DFT results

CsRb3Ag2Bi2 (Pm) by r2SCAN shifted to the HSE06 gap + spin-orbit coupling => calculated offset of the absorption onset above the band gap 0.40 eV, direct absorption edge (α = 10 μm⁻¹) 1.87 eV, α at 589 nm (direct transitions only) 23 per μm, ideal solar cell efficiency η (thickness L = 0.5 μm, direct absorption) 21.6 %
C11H9N5O8 (Cc) by r2SCAN+rVV10 shifted to the HSE06 gap => calculated offset of the absorption onset above the band gap 0.02 eV, direct absorption edge (α = 10 μm⁻¹) 3.30 eV, α at 589 nm (direct transitions only) 0.00 per μm, ideal solar cell efficiency η (thickness L = 0.5 μm, direct absorption) 8.9 %
BaLa2RuO7 (P21/c) by r2SCAN shifted to the HSE06 gap => calculated offset of the absorption onset above the band gap 0.02 eV, direct absorption edge (α = 10 μm⁻¹) 1.35 eV, α at 589 nm (direct transitions only) 12 per μm, ideal solar cell efficiency η (thickness L = 0.5 μm, direct absorption) 29.4 %
U2TaS6 (P21/c) by r2SCAN shifted to the HSE06 gap => calculated offset of the absorption onset above the band gap 0.19 eV, direct absorption edge (α = 10 μm⁻¹) 0.75 eV, α at 589 nm (direct transitions only) 13 per μm, ideal solar cell efficiency η (thickness L = 0.5 μm, direct absorption) 15.2 %
AgAuGa2S4 (I-4) by r2SCAN shifted to the HSE06 gap => calculated offset of the absorption onset above the band gap 0.13 eV, direct absorption edge (α = 10 μm⁻¹) 3.05 eV, α at 589 nm (direct transitions only) 3.9 per μm, ideal solar cell efficiency η (thickness L = 0.5 μm, direct absorption) 26.1 %
CuIrS2 (P2/m) by r2SCAN shifted to the HSE06 gap => calculated offset of the absorption onset above the band gap 0.29 eV, direct absorption edge (α = 10 μm⁻¹) 1.67 eV, α at 589 nm (direct transitions only) 23 per μm, ideal solar cell efficiency η (thickness L = 0.5 μm, direct absorption) 23.4 %
Cs2RbZrCl6 (R-3m) by r2SCAN+rVV10 shifted to the HSE06 gap => calculated offset of the absorption onset above the band gap 0.17 eV, direct absorption edge (α = 10 μm⁻¹) 1.66 eV, α at 589 nm (direct transitions only) 0.00 per μm, ideal solar cell efficiency η (thickness L = 0.5 μm, direct absorption) 6.2 %
K2HgAcF8 (P-1) by r2SCAN shifted to the HSE06 gap => calculated offset of the absorption onset above the band gap 0.21 eV, direct absorption edge (α = 10 μm⁻¹) 3.33 eV, α at 589 nm (direct transitions only) 0.00 per μm, ideal solar cell efficiency η (thickness L = 0.5 μm, direct absorption) 12.3 %